According to PBEsol ΔSCF on r2SCAN+rVV10 geometries, a surface Zn atom (bonded to 4 O, and to O of the adsorbate; 2.4 Å below the adsorbate-free surface's top heavy atom) beside the adsorbed product of the step O-AlCl2* + H2O → O-AlCl(OH)* + HCl (earlier: AlCl3 monomer binds at O-H and loses Cl as HCl) on amorphous InGaZnO4 with 6.9 OH per nm² (coverage 0.86 per nm²) (remark: its lab check passed, but had no case like this; one small patch, and a learned potential made the glass; the surface is metastable, as it has a lower form; its calibration, in a metal, may not carry over; the product may have lower forms) has a core-level Zn 2p3/2 binding energy (from the vacuum level of the adsorbate-free surface, calibrated to one measured line) of 1025.63 eV.